First-principles data

Nb3N2 (space group R-3c) by r2SCAN meta-GGA => plasma energy 3.9 eV, root mean square Fermi speed 0.37 ×10⁶ m/s, states of both spins at Fermi level 0.54 per eV per atom, electron phonon coupling lambda 0.71, transport electron phonon coupling 0.71, phonon energy below which half of the transport coupling lies 24 meV
MgGaAlSe4 (space group I-4), electrons by r2SCAN+SOC => highest power factor over relaxation time (with a coefficient of at least 100 microvolt per K, 300 K) 3.0 ×10¹⁰ W/(m K² s)